Simulation summary

DFT-r2SCAN run on nickel atom in place of aluminum at the Σ5 [001](210) symmetric tilt grain boundary in L12 Al3Sc, one Al atom replaced by solute per 1.12 nm² of GB, 2.9 Å from the boundary plane (remark: not checked against measurements) finished: E_seg vs. substitutional solute in bulk Al3Sc (E_seg < 0: segregation favored) = -0.22 eV